{"compound": "reaction Ir(EtCp)(chd)(g) + 69/2 O3(g) → Ir(s) + 13 CO2(g) + 69/2 O2(g) + 17/2 H2O(g)", "system": "chd: 1,3-cyclohexadiene", "method": "r²SCAN+rVV10//rev-vdW-DF2", "remark": "this method missed its lab check, putting depositions too far uphill", "ZPE-uncorrected reaction energy (electronic energies only) [eV]": -133.64, "reaction free energy ΔG(T = 200 °C, p_i = 1 bar for each gas) [eV]": -147.36, "reaction free energy ΔG(T = 300 °C, p_i = 1 bar for each gas) [eV]": -150.34, "reaction free energy ΔG(T = 400 °C, p_i = 1 bar for each gas) [eV]": -153.25}
{"compound": "gas-phase dissociative electron attachment e⁻ + NEt3 → CH3CH2N(CH2)CH2CH3 + CH3⁻", "system": "parent molecule: triethylamine", "method": "ωB97M-V//ωB97X-D3(BJ)", "remark": "not checked against measurements", "thermochemical threshold at 0 K [eV]": 3.30}
{"compound": "rearranged form of amorphous Si3N4 with NH2 and NH", "system": "recoil ejection of H from the surface, kick along the outward normal to the H atom, which has 1 H-N bond to the surface and is outermost, 1.16 nm² cell at 0 K, one trajectory after a recoil of 5.724 eV", "method": "r²SCAN molecular dynamics", "remark": "a learned potential made the glass", "mag. moment on the H (atomic spheres, 1.74 fs) [Bohr magnetons]": 0.00, "mag. moment on the H (atomic spheres, 4.16 fs) [Bohr magnetons]": 0.00, "mag. moment on the H (atomic spheres, 8.98 fs) [Bohr magnetons]": 0.34, "mag. moment on the H (atomic spheres, 16.58 fs) [Bohr magnetons]": 0.38, "mag. moment on the H (atomic spheres, 24.5 fs) [Bohr magnetons]": 0.38}
{"compound": "α-cristobalite SiO2(101) surface with a single-silanol density of 4.9 nm⁻²", "system": "reaction O-H* + Ru(EtCp)(dmpd) → O-Ru(dmpd)* + EtCpH (first ligand exchange; dmpd = 2,4-dimethylpentadienyl), 1.63 nm² simulation cell", "method": "transition-state theory on rev-vdW-DF2//r²SCAN+rVV10", "remark": "r2SCAN+rVV10 missed its lab check on barriers; the products lie above the transition state", "log10 of the rate constant in s⁻¹ from the adsorbed state at 100 °C": -8.9, "log10 of the rate constant in s⁻¹ from the adsorbed state at 200 °C": -4.3, "log10 of the rate constant in s⁻¹ from the adsorbed state at 300 °C": -1.4, "log10 of the rate constant in s⁻¹ from the adsorbed state at 400 °C": 0.7}
{"compound": "gaseous Li", "system": "name: lithium atom", "method": "ωB97M-V//ωB97X-D3(BJ)", "remark": "not checked against measurements", "adiabatic ionization energy (AIE) [eV]": 5.35}
{"compound": "gaseous Hf(NHMe)(OMe)3", "system": "name: trimethoxo(methylamido)hafnium", "method": "ωB97M-V//ωB97X-D3(BJ)", "contribution of nitrogen 2p atomic orbitals to the molecular orbital that loses an electron on vertical ionization [%]": 74, "contribution of hydrogen 1s atomic orbitals to the molecular orbital that loses an electron on vertical ionization [%]": 10, "contribution of oxygen 2p atomic orbitals to the molecular orbital that loses an electron on vertical ionization [%]": 7, "contribution of hafnium 5d atomic orbitals to the molecular orbital that loses an electron on vertical ionization [%]": 5, "RMS radius of the vertically ionized orbital [Å]": 1.6}
{"compound": "the reaction AlH(CH3CH(CH3)O)* → AlH* + CH3CH(CH3)O* on Al-terminated γ-TiAl(110)", "method": "RPBE//rev-vdW-DF2", "E_TS − E_IS, with the adsorbed reactant as initial state [eV]": 0.67}
{"compound": "gaseous AsFCl", "system": "name: chlorofluoroarsenic", "method": "ωB97M-V//ωB97X-D3(BJ)", "As 4p component of the MO hosting the attached electron after geometry relaxation of the anion [%]": 87, "Cl 3p component of the MO hosting the attached electron after geometry relaxation of the anion [%]": 6, "F 2p component of the MO hosting the attached electron after geometry relaxation of the anion [%]": 5, "RMS orbital radius of the additional electron in the relaxed negative ion [Å]": 1.8}
{"compound": "TiClBr2⁺ + Br + 2e⁻ channel in electron ionization of gaseous TiClBr3", "method": "PBE0-D3(BJ)//ωB97X-D3(BJ)", "remark": "not checked against measurements", "thermochemical threshold at 0 K [eV]": 11.93}
{"compound": "a-InGaZnO4 at a low density of 5.53 g/cm³", "system": "O atom (bonded to 1 In, 1 Ga and 1 Zn; 2.74 Å from the defect) at an O vacancy holding two H (charge +2; as one H on metal and a hydroxyl; the missing O was bonded to 1 Ga and 2 Zn; nearest metals Ga at 2.1 Å, Zn at 2.2 Å, Zn at 2.5 Å, Zn at 3.3 Å and Ga at 3.9 Å)", "method": "HSE06 on r²SCAN geometries", "remark": "such values missed their lab check; a learned potential made the glass", "C_Q(¹⁷O) [MHz]": 5.78}
{"compound": "initially clean wurtzite ZnO(10-10) surface after adsorption of 4.5 HBr molecules per nm²", "system": "removal of one surface atom as H2O(g), in-plane supercell area: 1.34 nm2", "method": "r²SCAN+rVV10", "remark": "not checked against measurements; an upper bound", "energy of removal at the most favourable site found, using surface ligands where any are needed [eV]": 2.17}
{"compound": "bare (-111) surface of monoclinic HfO2", "system": "F atom (bonded to 3 Hf of the surface) of reacted ClF3 (split into ClF (on O) and 2 × F (on Hf)), coverage = 0.76/nm2", "method": "r²SCAN ΔSCF on r²SCAN+rVV10 geometries", "remark": "its lab check passed, but had no case like this; other products may be lower", "F 1s binding energy (referenced to the vacuum level of the adsorbate-free surface, calibrated to one measured line) [eV]": 690.76}